DFT results

r²SCAN predicts that RbCaCO3F [P-6m2, No. 187] has a ΔHf of -2.62 eV atom⁻¹.
PET-OMAD-S+D3(BJ) (machine-learned potential) predicts that MgGaAlSe2STe [P1, No. 1] has a ΔHf of -0.78 eV atom⁻¹.